| Formula | System | Functional | Remark | Result |
|---|---|---|---|---|
| Si(110) surface with each topmost Si atom bonded to one H atom | etch step (*Si)(*SiH)2SiH + HF(g) + H2O(g) → (*SiH)2SiHF + *SiH + H2O(g) (HF breaking the Si-Si back bond, with H2O as the proton's relay), periodic slab with a lateral area of 1.25 nm² | HSE06-D3(BJ)//r2SCAN+rVV10 | its k-points omit Γ, so the gap may be too wide; the saddle covers only part of the step | calculated E_g of the thin slab at the TS, surface states included 2.26 eV |
| NH₂/NH-terminated β-Si₃N₄(0001) (6.0 NH₂/nm², 6.0 NH/nm²) | etch step (*N)HfF3 + HF(g) → *NH + HfF4(g) (HF breaking the last Hf-N back bond; once the site has reacted with 2 HF; Hf in place of the reacting Si atom; the site also has a dative bond to *NH2), periodic slab with a lateral area of 1.50 nm² | r2SCAN+rVV10 | - | calculated HOMO–LUMO gap of the thin slab before the step, including surface states 4.12 eV; calculated electronic gap of the thin product slab (surface states included, no gas-phase products present) 3.73 eV |
| (2×1)-reconstructed Ge(100) surface with each dimer atom capped by a single Cl | etch step (*Ge)2(*GeCl)GeCl + HF(g) → (*Ge)2GeClF + *GeHCl (HF breaking the Ge-Ge dimer bond), periodic slab with a lateral area of 1.28 nm² | HSE06-D3(BJ)//r2SCAN+rVV10 | its k-points omit Γ, so the gap may be too wide | calculated HOMO–LUMO gap of the thin slab before the step, including surface states 1.69 eV; slab HOMO energy vs. vacuum before the reaction step -6.67 eV; lowest unoccupied orbital energy of the initial slab on the absolute vacuum scale -4.98 eV; calculated E_g of the thin slab at the TS, surface states included 1.60 eV; calculated thin-slab band gap including surface states with the products adsorbed 1.72 eV |
| H-covered Si₀.₅Ge₀.₅(100) surface (2×1, 1 H on each dimer atom) | etch step (*GeH)(*Si)2SiF + HF(g) + H2O(g) → (*GeH)(*Si)SiF2 + *SiH + H2O(g) (HF breaking the Si-Si back bond, with H2O as the proton's relay), attack on the 2.36 Å bond of Si, initial distances to F, Si, Si and Ge of 1.62, 2.35, 2.36 and 2.46 Å respectively, 1.22 nm² slab cell | r2SCAN+rVV10 | its k-points omit Γ, so the gap may be too wide; one random arrangement of the alloy | calculated HOMO–LUMO gap of the thin slab before the step, including surface states 1.61 eV; calculated E_g of the thin slab at the TS, surface states included 1.52 eV; calculated electronic gap of the thin product slab (surface states included, no gas-phase products present) 1.75 eV |
| α-cristobalite SiO₂(101) with a surface F concentration of 4.9 × 10¹⁴ atoms/cm² | etch step (*O)SiF3 + FNO(g) → *ONO + SiF4(g) (FNO breaking the last Si-O back bond; once the site has reacted with 2 HF), periodic slab with a lateral area of 1.63 nm² | r2SCAN+rVV10 | - | calculated HOMO–LUMO gap of the thin slab before the step, including surface states 6.90 eV; calculated electronic gap of the thin product slab (surface states included, no gas-phase products present) 3.40 eV |
| bare (112̄0) face of AlN | neutral P atom on N's site, periodic cell with a 1.07 nm² cross section | HSE06-D3(BJ)//r2SCAN+rVV10 | its k-points omit Γ, so the gap may be too wide | calculated gap of the thin slab with its surface states (with P in the top atomic layer) 4.51 eV; highest occupied level of the slab (with P in the top atomic layer, relative to vacuum) -6.54 eV; lowest unoccupied level of the slab (with P in the top atomic layer, relative to vacuum) -2.02 eV; calculated gap of the thin slab with its surface states (with P in the second atomic layer) 4.00 eV; highest occupied level of the slab (with P in the second atomic layer, relative to vacuum) -5.89 eV; lowest unoccupied level of the slab (with P in the second atomic layer, relative to vacuum) -1.88 eV |
| bare (110) face of InP | reaction AsH3(g) → AsH2* + H* (dissociative adsorption; AsH2 goes to the In atom and H to the P atom) at two top atoms that surface each other across a trough (bare In and bare P), periodic cell with a 1.47 nm² cross section | r2SCAN+rVV10 | its k-points omit Γ, so the gap may be too wide | calculated HOMO–LUMO gap of the thin slab before reaction (including surface states) 1.96 eV; calculated thin-slab E_g at the TS including surface states 1.91 eV; calculated band gap of the thin slab with adsorbed products (surface states included) 1.84 eV |
| bare surface of amorphous Al₂O₃ | reaction SiMe3(NMe2) → SiMe3* + NMe2* (dissociative adsorption), periodic cell with a 1.11 nm² cross section | HSE06-D3(BJ)//r2SCAN+rVV10 | one patch of a glass that a learned potential made | calculated HOMO–LUMO gap of the thin slab before reaction (including surface states) 5.36 eV; slab HOMO energy vs. vacuum before reaction -8.05 eV; position of the initial slab's lowest empty electronic state relative to E_vac -2.69 eV; calculated thin-slab E_g at the TS including surface states 4.07 eV; calculated band gap of the thin slab with adsorbed products (surface states included) 3.54 eV |
| 4H-SiC(0001) with all surface Si atoms passivated by one OH each | etch step (*C)3Si(OH) + HCl(g) → (*C)3SiCl + H2O(g) (HCl replacing OH), periodic slab with a lateral area of 0.98 nm² | HSE06-D3(BJ)//r2SCAN+rVV10 | on the hexagonally stacked one of this polytype's two terraces; the saddle may be that of another motion | calculated E_g of the thin slab at the TS, surface states included 3.00 eV |
| clean GaN(11-20) | reaction SiH2Cl2(g) → SiH2Cl* + Cl* (dissociative adsorption; SiH2Cl goes to the N atom and Cl to the Ga atom) at two bonded surface atoms (bare Ga and bare N), 1.14 nm² cell | HSE06-D3(BJ)//r2SCAN+rVV10 | its k-points omit Γ, so the gap may be too wide | calculated HOMO–LUMO gap of the thin slab before reaction (including surface states) 3.94 eV; slab HOMO energy vs. vacuum before reaction -6.65 eV; position of the initial slab's lowest empty electronic state relative to E_vac -2.70 eV; calculated band gap of the thin slab with adsorbed products (surface states included) 3.87 eV |
| fluorinated rutile GeO2(110), with 5.6 terminal F and 5.6 bridging F per nm² | etch step *GeF2 + HF(g) → *GeF2-F + H (on 1 O) (HF splitting its H-F bond), at a site with one Ge that starts bonded to O at 1.84, O at 1.84, O at 1.86, O at 1.86, F at 1.92 and F at 1.92 Å, 1.07 nm² cell | HSE06-D3(BJ)//r2SCAN+rVV10 | other bonds change too; sensitive to the slab's thickness | calculated E_g of the thin slab at the TS, surface states included 4.10 eV |
| H-Si(110) surface | neutral Sn atom on Si's site, periodic cell with a 1.25 nm² cross section | HSE06-D3(BJ)//r2SCAN+rVV10 | its k-points omit Γ, so the gap may be too wide | calculated gap of the thin slab with its surface states (with Sn in the sixth atomic layer) 1.89 eV; highest occupied level of the slab (with Sn in the sixth atomic layer, relative to vacuum) -5.22 eV; lowest unoccupied level of the slab (with Sn in the sixth atomic layer, relative to vacuum) -3.33 eV |